{"formula": "intermetallic SrPtAuAl5(100)", "sg": "Imm2", "case": "4.1 Å thin film", "xc": "HSE", "remark": "doubtful: it includes the strain energy of another functional's geometry", "surface energy [J/m2]": 1.21}
{"formula": "intermetallic Pt3CuAl6(11-20)", "sg": "P3m1", "case": "8.4 Å thin film", "xc": "GGA-PBEsol", "surface energy [J/m2]": 1.52}
{"formula": "Sc5Ru4Rh", "sg": "P4/mmm", "case": "(110) surface, 4.5 Å film", "xc": "HISS", "remark": "doubtful: it includes the strain energy of another functional's geometry", "surface energy [J/m2]": 2.19}
{"formula": "ScNbSi", "sg": "P4/nmm", "case": "(100) surface, 5.8 Å film", "xc": "r²SCAN", "surface energy [J/m2]": 2.08}
{"formula": "intermetallic FePt3Ga(100)", "sg": "C2/c", "case": "8.7 Å thin film", "xc": "PET-OMat-S (machine-learned potential)", "surface energy [J/m2]": 1.33}
{"formula": "strontium yttrium copper oxide Sr2YCu3O6", "sg": "P4/mmm", "case": "(101) slab, 10.7 Å thin film", "xc": "HSE", "remark": "doubtful: it includes the strain energy of another functional's geometry", "surface energy [J/m2]": 0.88}
{"formula": "intermetallic Ca3Ni2Ga3(010)", "sg": "C2/m", "case": "10.2 Å thin film", "xc": "GGA-PBEsol", "surface energy [J/m2]": 1.28}
{"formula": "intermetallic Pd4Au2Cu5(100)", "sg": "C2/m", "case": "12.8 Å thin film", "xc": "HSE", "remark": "doubtful: it includes the strain energy of another functional's geometry", "surface energy [J/m2]": 1.47}
{"formula": "Y4ZnGa3", "sg": "Imm2", "case": "(100) surface, 7.9 Å film", "xc": "BEEF-vdW", "remark": "doubtful: it includes the strain energy of another functional's geometry", "surface energy [J/m2]": 1.17}
{"formula": "zirconium rhodium arsenide ZrRhAs", "sg": "P-62m", "case": "(10-10) slab, 17.2 Å thin film", "xc": "HSEsol", "remark": "doubtful: it includes the strain energy of another functional's geometry", "surface energy [J/m2]": 2.30}
{"formula": "tantalum tungsten molybdenum nitride TaW2MoN4", "sg": "P-6m2", "case": "(11-20) slab, 7.1 Å thin film", "xc": "r²SCAN", "surface energy [J/m2]": 2.72}
{"formula": "Sc2GeTe(11-20)", "sg": "R3m", "case": "9.9 Å thin film", "xc": "r²SCAN", "remark": "doubtful: it includes the strain energy of another functional's geometry", "surface energy [J/m2]": 1.19}
{"formula": "rock salt zirconium mononitride(001)", "sg": "Fm-3m", "case": "15.9 Å thin film", "xc": "SevenNet-0 (machine-learned potential)", "surface energy [J/m2]": 1.11}
{"formula": "intermetallic WIr2Al8(001)", "sg": "Immm", "case": "5.5 Å thin film", "xc": "r²SCAN", "surface energy [J/m2]": 2.02}
{"formula": "L21 VNi2Ga(110)", "case": "6.1 Å thin film", "xc": "HSE", "remark": "doubtful: it includes the strain energy of another functional's geometry", "surface energy [J/m2]": 2.13}
{"formula": "intermetallic Fe2Ni5(100)", "sg": "C2/m", "case": "10.0 Å thin film", "xc": "MACE-MPA-0 (machine-learned potential)", "surface energy [J/m2]": 2.41}